## RbBiF4 (rubidium bismuth fluoride) [Ama2]
r²SCAN results
theoretical density: 5.20 g/cm³
decomposition energy ΔEd (compound minus competing phases): 39 meV atom⁻¹
E_coh per atom: 3.83 eV per atom
observed: RbBiF4 (Fm-3m): density = 6.3 g/cm³

## Hg2Se (mercury selenide) [Cmcm]
r²SCAN+D4 results
theoretical density: 9.60 g/cm³
decomposition energy ΔEd (compound minus competing phases): 45 meV atom⁻¹

## Nb6V3O11 [P-3m1]
r²SCAN results
theoretical density: 6.47 g/cm³
decomposition energy ΔEd (compound minus competing phases): 23 meV atom⁻¹
E_coh per atom: 6.61 eV per atom

## Cs2Cd5SnSe8 [Cc]
r²SCAN+rVV10 results
theoretical density: 5.12 g/cm³
decomposition energy ΔEd (compound minus competing phases): 0 meV atom⁻¹
E_coh per atom: 2.96 eV per atom

## AlBO3 [C2/m]
r²SCAN results
theoretical density: 3.79 g/cm³
decomposition energy ΔEd (compound minus competing phases): 82 meV atom⁻¹
E_coh per atom: 6.54 eV per atom

## As2S3 [P31]
r²SCAN+rVV10 results
theoretical density: 3.16 g/cm³
decomposition energy ΔEd (compound minus competing phases): 35 meV atom⁻¹
E_coh per atom: 3.21 eV per atom
observed: As2S3 (phase not stated): density = 3490 kg/m³, or 3.49 g/cm³, cohesive energy = 3.32 eV per atom (heats of formation)

## RbAlSn2Ge3 (rubidium aluminum tin germanide) [P42/mmc]
r²SCAN results
theoretical density: 4.56 g/cm³
E_coh per atom: 3.28 eV per atom
N(EF): 0.126 per eV per atom

## Ti4O3N [Pm-3m]
r²SCAN results
theoretical density: 5.44 g/cm³
decomposition energy ΔEd (compound minus competing phases): 207 meV atom⁻¹
E_coh per atom: 6.39 eV per atom
N(EF): 0.58 per eV per atom

## Mg4InGa3Sb4Se4 [P3m1]
r²SCAN+rVV10 results
theoretical density: 4.50 g/cm³
decomposition energy ΔEd (compound minus competing phases): 62 meV atom⁻¹
E_coh per atom: 3.34 eV per atom

## LiCuO [I4/mmm]
r²SCAN+U results
theoretical density: 4.25 g/cm³
decomposition energy ΔEd (compound minus competing phases): -30 meV atom⁻¹

## Zr3Zn4Al5 intermetallic [Pmmm]
r²SCAN results
theoretical density: 5.57 g/cm³
decomposition energy ΔEd (compound minus competing phases): 6 meV atom⁻¹
E_coh per atom: 3.90 eV per atom
N(EF): 0.26 per eV per atom

## Be4Al4C2Se3S3 [Pmm2]
r²SCAN results
theoretical density: 3.30 g/cm³
decomposition energy ΔEd (compound minus competing phases): 37 meV atom⁻¹
E_coh per atom: 4.65 eV per atom